Relaxed structures from a DFT study of the reaction H* + H* → H2(g) (recombinative desorption) at two bonded surface atoms (Ga-H and N-H) on otherwise clean GaN(10-10), strained by +1.5% in its plane

They can include metastable forms and reference structures, such as a clean host or a free molecule. Learned potentials proposed many of the starting structures, and made any amorphous part.

A slab (Ga48H18N48), relaxed in r2SCAN+rVV10 with the first 48 atoms held:
114
Lattice="12.8982 0 0 0 10.5034 0 0 0 22.5" pbc="T T F"
H 0 4.724 6
H 3.225 4.724 6
H 6.449 4.724 6
H 9.674 4.724 6
H 0 9.976 6
H 3.225 9.976 6
H 6.449 9.976 6
H 9.674 9.976 6
H 0 2.318 6.527
H 3.225 2.318 6.527
H 6.449 2.318 6.527
H 9.674 2.318 6.527
H 0 7.569 6.527
H 3.225 7.569 6.527
H 6.449 7.569 6.527
H 9.674 7.569 6.527
Ga 0 0 7.479
Ga 3.225 0 7.479
Ga 6.449 0 7.479
Ga 9.674 0 7.479
N 0 1.978 7.479
N 3.225 1.978 7.479
N 6.449 1.978 7.479
N 9.674 1.978 7.479
Ga 0 5.252 7.479
Ga 3.225 5.252 7.479
Ga 6.449 5.252 7.479
Ga 9.674 5.252 7.479
N 0 7.23 7.479
N 3.225 7.23 7.479
N 6.449 7.23 7.479
N 9.674 7.23 7.479
Ga 1.612 2.626 8.386
Ga 4.837 2.626 8.386
Ga 8.061 2.626 8.386
Ga 11.286 2.626 8.386
N 1.612 4.604 8.386
N 4.837 4.604 8.386
N 8.061 4.604 8.386
N 11.286 4.604 8.386
Ga 1.612 7.878 8.386
Ga 4.837 7.878 8.386
Ga 8.061 7.878 8.386
Ga 11.286 7.878 8.386
N 1.612 9.856 8.386
N 4.837 9.856 8.386
N 8.061 9.856 8.386
N 11.286 9.856 8.386
N 4.837 1.948 10.201
N 1.621 1.957 10.211
N 8.053 1.957 10.211
N 11.286 1.951 10.21
Ga 1.612 5.209 10.226
Ga 4.837 5.22 10.215
Ga 8.061 5.209 10.226
Ga 11.286 5.212 10.23
N 1.613 7.197 10.209
N 4.837 7.204 10.209
N 8.06 7.197 10.209
N 11.286 7.2 10.21
Ga 1.612 10.474 10.225
Ga 4.837 10.469 10.226
Ga 8.062 10.474 10.225
Ga 11.286 10.467 10.227
Ga 0.005 2.63 11.07
Ga 3.25 2.614 11.106
Ga 6.424 2.614 11.106
Ga 9.668 2.629 11.07
N 0.003 4.585 11.121
N 3.24 4.581 11.117
N 6.434 4.581 11.117
N 9.671 4.585 11.12
Ga 0 7.885 11.07
Ga 3.222 7.895 11.063
Ga 6.452 7.895 11.063
Ga 9.674 7.885 11.07
N 0.001 9.838 11.114
N 3.222 9.841 11.111
N 6.451 9.841 11.111
N 9.673 9.838 11.114
N 0 1.929 12.969
N 3.243 1.949 12.961
N 6.431 1.949 12.961
N 9.674 1.93 12.969
Ga 0.001 5.207 13.047
Ga 3.188 5.206 12.98
Ga 6.486 5.206 12.98
Ga 9.673 5.207 13.047
N 0.002 7.177 12.968
N 3.224 7.172 12.963
N 6.45 7.172 12.963
N 9.672 7.177 12.968
Ga 0 10.463 13.04
Ga 3.22 10.487 13.035
Ga 6.454 10.487 13.035
Ga 9.674 10.463 13.04
Ga 4.837 8.033 13.532
Ga 1.627 2.752 13.558
Ga 8.046 2.752 13.558
Ga 11.286 2.765 13.564
Ga 1.613 8.024 13.56
Ga 8.061 8.024 13.56
Ga 11.286 8.017 13.563
N 1.619 4.56 13.802
N 4.837 4.558 13.792
N 8.055 4.56 13.802
N 11.286 4.565 13.802
N 1.614 9.82 13.792
N 4.837 9.821 13.765
N 8.059 9.82 13.791
N 11.286 9.816 13.794
Ga 4.837 2.567 13.963
H 4.837 4.857 14.767
H 4.837 2.182 15.463
